Simulation summary

crystal & case & functional & remark & adsorption energy for molecular (undissociated) adsorption, negative if favorable [eV] \\
\hline
amorphous Si$_{3}$N$_{4}$ surface with 4.3 NH$_{2}$ nm⁻² and 4.3 NH nm⁻² & trichloro(cyclopentadienyl)hafnium adsorbed on a full inhibitor layer of acetylacetone (enol) (bound by Hacac + NH2* → C5H7O2* + NH3; 3.4 per nm²), less one molecule per cell,, 1.16 nm² cell & optB88-vdW//r2SCAN+rVV10 & not checked against measurements; one patch of a glass that a learned potential made; the slab has a lower form & -1.14 \\